DFT results

With r2SCAN+rVV10, we obtain for brucite-type H₂CoO₂ ((0001) plane strained biaxially by +0.8%) an electron spin polarization in an energy window around E_F of -100 %, a maximum local spin moment of 2.707 μB, an energy relative to the unstrained structure of 0.613 meV per atom and a mean biaxial stress (tension positive) of 1.401 GPa.
Calculations on triclinic Li₄GeO₄ in P1̄ ((001) plane strained biaxially by -1%) with PBEsol yield an energy relative to the unstrained structure of 1.220 meV per atom and a mean biaxial stress (tension positive) of -1.594 GPa.